TaCoAl2 (P4/mmm) by PBEsol => atomic volume 14.1 Å3/atom